DFT results

BaSr2CaPt in P4/mmm was studied in r²SCAN, where its resistivity times mean free path along worst axis equals 32.7 ×10⁻¹⁶ Ω m².